DFT results

GaAl4P4As in Cm was studied in PBE, where its E_form equals -0.56 eV atom⁻¹.

Within r2SCAN, Ag on the Zn site in rhombohedral MgZnSe₂ in R3m, #160 (site fraction 1/7) (remark: doubtful: the moment doesn't fit the electron count, so bands are partly filled on this k-mesh) is found to have a total magnetization of the cell of 0.795 Bohr magnetons and a largest atomic spin magnetic moment of 0.113 Bohr magnetons.

Within LDA, a (10-11)-oriented surface of rhombohedral Ge₃Si in R-3m, #166 (film thickness: 10.3 Å, termination: H) is found to have an electron affinity χ of 3.83 eV.

GaSc3O6 in R3 was studied in r2SCAN (remark: doubtful: it includes the strain energy of another functional's geometry), where its E_form equals -3.37 eV atom⁻¹.

Within SevenNet-0 (machine-learned potential), a (001)-oriented surface of tetragonal LuNi₄As₂ in P4₂/mnm, #136 (d_slab = 3.7 Å) is found to have a surface formation energy of 1.64 J/m2.

AlInB6N4P4 in Pm was studied in revPBE+D3 (remark: doubtful: it includes the strain energy of another functional's geometry), where its E_form equals -0.08 eV atom⁻¹.

Within PBE, a (100)-oriented surface of tetragonal InBi in P4/nmm, #129 (d_slab = 9.8 Å) (remark: doubtful: it includes the strain energy of another functional's geometry) is found to have a surface formation energy of 0.37 J/m2.

In on the Ge site (site 1 of 2) in orthorhombic HfGe₂SiO₈ in Pmmm, #47 (site fraction 1/6) was studied in PBE, where its cell parameter a equals 2.971 angstrom, its lattice parameter b equals 6.370 angstrom, its lattice parameter c equals 6.671 angstrom, its average distance from the dopant site to its 6 nearest neighbors equals 2.139 angstrom and its volume change per atom equals 3.769 %.

orthorhombic Mg₂CuZnO₄ in Pmmm, #47 was studied in PBE (remark: doubtful: it includes the strain energy of another functional's geometry), where its enthalpy of mixing ΔH_mix from the Pmmm end members Mg₃ZnO₄ and Cu₃ZnO₄ equals 1.877 meV atom⁻¹.

Within SCAN, a neutral Ge-on-Si antisite (next to 3 Ge and 1 Sn) in SnGe7Si2 in Cm (40-atom cell) is found to have a mean density of states in a window of roughly ±0.4 eV centred on EF of 0.046 states/eV per atom.

Neutral Li at an interstitial site in hexagonal InAlS₃ in P6₃/mmc, #194 (30-atom supercell) was studied in PBEsol, where its computed largest Eg near the Fermi energy equals 1.137 eV and its computed gap between the highest occupied and lowest unoccupied levels equals 0.000 eV.

Within PBE, a slab cut parallel to the (010) plane of SiO₂ (t ≈ 9 Å, outermost O atoms replaced with Se) is found to have a mean nearest-neighbour distance of 1.643 angstrom, a vertical height h between the lowest and highest atoms of 9.014 angstrom and a nearest-neighbour distance from a substitution site to the rest of the slab of 2.127 angstrom.